Simulation summary

scalar-relativistic r2SCAN gives a single gas-phase pair of neutral Na and Br atoms (screened-to-unscreened ratio of the internuclear potential, for the lowest state found) (remark: not checked against measurements) a screening function of the repulsive pair potential at 1.8 Å of 2.8e-05 and a screening function of the repulsive pair potential at 2 Å of -0.000843. scalar-relativistic r2SCAN predicts that a single gas-phase pair of neutral B and Sn atoms (screened-to-unscreened ratio of the internuclear potential, for the lowest state found) (remark: not checked against measurements) has a screening function of the repulsive pair potential at 0.4 Å of 0.110, a screening function of the repulsive pair potential at 0.45 Å of 0.0921, a screening function of the repulsive pair potential at 0.5 Å of 0.0773, a screening function of the repulsive pair potential at 0.6 Å of 0.0534, a screening function of the repulsive pair potential at 0.7 Å of 0.0365 and a screening function of the repulsive pair potential at 0.8 Å of 0.0254. scalar-relativistic r2SCAN predicts that a single gas-phase pair of neutral Ti and Hf atoms (screened-to-unscreened ratio of the internuclear potential, for the lowest state found) (remark: not checked against measurements) has a screening function of the repulsive pair potential at 0.7 Å of 0.0190, a screening function of the repulsive pair potential at 0.8 Å of 0.0126 and a screening function of the repulsive pair potential at 0.9 Å of 0.00834. scalar-relativistic r2SCAN gives a single gas-phase pair of neutral Cr and Hf atoms (screened-to-unscreened ratio of the internuclear potential, for the lowest state found) (remark: not checked against measurements; lacks spin-orbit coupling, which matters here) a screening function of the repulsive pair potential at 1 Å of 0.00480, a screening function of the repulsive pair potential at 1.1 Å of 0.00312, a screening function of the repulsive pair potential at 1.2 Å of 0.00201, a screening function of the repulsive pair potential at 1.3 Å of 0.00126, a screening function of the repulsive pair potential at 1.4 Å of 0.000765 and a screening function of the repulsive pair potential at 1.5 Å of 0.000424. scalar-relativistic r2SCAN predicts that a single gas-phase pair of neutral S and Ar atoms (screened-to-unscreened ratio of the internuclear potential, for the lowest state found) (remark: not checked against measurements) has a screening function of the repulsive pair potential at 0.45 Å of 0.102, a screening function of the repulsive pair potential at 0.5 Å of 0.0849, a screening function of the repulsive pair potential at 0.6 Å of 0.0620, a screening function of the repulsive pair potential at 0.7 Å of 0.0476, a screening function of the repulsive pair potential at 0.8 Å of 0.0369 and a screening function of the repulsive pair potential at 0.9 Å of 0.0278. scalar-relativistic r2SCAN gives a single gas-phase pair of neutral Fe and Lu atoms (screened-to-unscreened ratio of the internuclear potential, for the lowest state found) (remark: not checked against measurements) a screening function of the repulsive pair potential at 0.3 Å of 0.114, a screening function of the repulsive pair potential at 0.35 Å of 0.0884, a screening function of the repulsive pair potential at 0.4 Å of 0.0682, a screening function of the repulsive pair potential at 0.45 Å of 0.0530, a screening function of the repulsive pair potential at 0.5 Å of 0.0419 and a screening function of the repulsive pair potential at 0.6 Å of 0.0269. scalar-relativistic r2SCAN predicts that a single gas-phase pair of neutral Cr and Bi atoms (screened-to-unscreened ratio of the internuclear potential, for the lowest state found) (remark: not checked against measurements) has a screening function of the repulsive pair potential at 0.7 Å of 0.0195, a screening function of the repulsive pair potential at 0.8 Å of 0.0134, a screening function of the repulsive pair potential at 0.9 Å of 0.00957 and a screening function of the repulsive pair potential at 1 Å of 0.00698. scalar-relativistic r2SCAN gives a single gas-phase pair of neutral Ne and Al atoms (screened-to-unscreened ratio of the internuclear potential, for the lowest state found) (remark: not checked against measurements) a screening function of the repulsive pair potential at 0.9 Å of 0.0250, a screening function of the repulsive pair potential at 1 Å of 0.0165, a screening function of the repulsive pair potential at 1.1 Å of 0.0110, a screening function of the repulsive pair potential at 1.2 Å of 0.00746, a screening function of the repulsive pair potential at 1.3 Å of 0.00516 and a screening function of the repulsive pair potential at 1.4 Å of 0.00367. scalar-relativistic r2SCAN predicts that an isolated pair of neutral I and Hg atoms (lowest electronic state found, the interaction energy over the bare nuclei's repulsion) (remark: not checked against measurements) has a screening function of the repulsive pair potential at 2.6 Å of -3.08e-05. scalar-relativistic r2SCAN predicts that a single gas-phase pair of neutral Kr and Zr atoms (screened-to-unscreened ratio of the internuclear potential, for the lowest state found) (remark: not checked against measurements; r2SCAN's free Zr atom has a configuration that isn't the lowest in CCSD(T)) has a screening function of the repulsive pair potential at 1 Å of 0.00946, a screening function of the repulsive pair potential at 1.1 Å of 0.00706, a screening function of the repulsive pair potential at 1.2 Å of 0.00529, a screening function of the repulsive pair potential at 1.3 Å of 0.00391, a screening function of the repulsive pair potential at 1.4 Å of 0.00290 and a screening function of the repulsive pair potential at 1.5 Å of 0.00215. scalar-relativistic r2SCAN gives an isolated pair of neutral Ir and Tl atoms (lowest electronic state found, the interaction energy over the bare nuclei's repulsion) (remark: not checked against measurements; lacks spin-orbit coupling, which matters here) a screening function of the repulsive pair potential at 1.2 Å of 0.00199, a screening function of the repulsive pair potential at 1.3 Å of 0.00140, a screening function of the repulsive pair potential at 1.4 Å of 0.000969, a screening function of the repulsive pair potential at 1.5 Å of 0.000663, a screening function of the repulsive pair potential at 1.6 Å of 0.000445 and a screening function of the repulsive pair potential at 1.8 Å of 0.000181. scalar-relativistic r2SCAN predicts that an isolated pair of neutral I and Ta atoms (lowest electronic state found, the interaction energy over the bare nuclei's repulsion) (remark: not checked against measurements; lacks spin-orbit coupling, which matters here) has a screening function of the repulsive pair potential at 1.1 Å of 0.00391, a screening function of the repulsive pair potential at 1.2 Å of 0.00283, a screening function of the repulsive pair potential at 1.3 Å of 0.00207, a screening function of the repulsive pair potential at 1.4 Å of 0.00150, a screening function of the repulsive pair potential at 1.5 Å of 0.00107 and a screening function of the repulsive pair potential at 1.6 Å of 0.000732.